Simulation summary

| crystal | space group | system | method | defect capture barrier Eb (classical) [eV] | peak position of the acceptor luminescence band [eV] |
|---|---|---|---|---|---|
| La1 O9 V3 | P21/m | N on the O site (N(O)) | r²SCAN, against HSE06's band edges | 0.63 | 1.52 |
| Li3 Pa1 S4 | P2/c | P on the S site (PS) | r²SCAN, against HSE06's band edges | 0.41 | 0.91 |
| Zn4V2O9 | P21 | N on O's site | r²SCAN, against HSE06's band edges | 0.35 | 1.20 |